DFT results

Q: What does PBE give for B2 CoFe (ε_[001] = +1.6%, uniaxial)?
A: The volumetric mass density is 8.193 g/cm^3, the nearest-neighbor distance averaged over all atoms is 2.472 Å, the min. Fe–1NN distance is 2.472 Å, the maximum first-shell bond length around iron is 2.472 Å and the average lateral strain is -0.556 %.
Experiment gives unstrained CoFe (wairauite, Pm-3m) a density of 8.2 g/cm³.